crystal  space group  theory  remark  diffusion barrier of interstitial copper along the most favourable path [eV]
Ruddlesden-Popper Sr3Fe2O6  I4/mmm  r2SCAN+U (on a learned potential's structures, which DFT didn't relax again where its forces were small, with any size correction from that potential's own relaxations)  -  0.302
Sr2CoWO6  C2/m  r2SCAN+U (on a learned potential's structures, which DFT didn't relax again where its forces were small, with any size correction from that potential's own relaxations)  here with no correction for the supercell's size  0.572